First-principles data

ordered NiI0.5Br1.5 in P-3m1 by r2SCAN+U+rVV10 shifted to the HSE06 gap -> static index of refraction (electronic only) 2.17, high-frequency dielectric constant ε_∞ 4.70, index of refraction n for 589 nm light 2.28, long-wavelength birefringence 0.069, 589 nm birefringence 0.079, Abbe value 13
vanadium dioxide in Pca21 by r2SCAN+U -> n-type DOS effective mass 2.1 m₀, conduction band effective density of states N_c at 300 K 7.4e+19 per cm³, ΔE to next CB (same spin) 0.00 eV, E_CBM(opposite spin) − E_CBM 1.01 eV, m_h* 2.3 m₀, hole density-of-states effective mass 3.2 m₀
Bi3SbSe8Tl4 in R-3m by r2SCAN+rVV10 -> principal EFG component V_zz at the Bi site -0.44 ×10²¹ V/m², Bi quadrupolar asymmetry parameter η_Q 0.19, Bi NQCC (absolute value) 4.52 MHz, highest Bi NQR frequency 0.751 MHz, principal EFG component V_zz at the Sb site -0.39 ×10²¹ V/m², Sb quadrupolar asymmetry parameter η_Q 0.00
Cs4O4Ru in C2/m by r2SCAN+rVV10 -> effective mass of electrons at an angle of 7° to the crystallographic a axis 7.7 m₀, electron effective mass m_e* along the b direction 13 m₀, effective mass of electrons at an angle of 7° to the normal of the ab plane 32 m₀